Calculations on Pt₅Ti₃ (P4/mmm, #123) with SevenNet-l3i5 (machine-learned potential) yield a ΔE_f of -0.93 eV/atom.